r²SCAN predicts that the (-112) surface of SnGe4O10 (P-1) has a valence band maximum below the vacuum level of 7.95 eV.
r²SCAN gives the (103) BaMgTe2 surface (Pnma, #62) a valence band maximum below the vacuum level of 4.81 eV.
r²SCAN gives the (100) surface of LiHgAsO4 (I-4) a valence band maximum below the vacuum level of 7.75 eV.
r²SCAN predicts that the (01-1) Ca4ZrN4 surface (P-1, #2) has a valence band maximum below the vacuum level of 2.47 eV.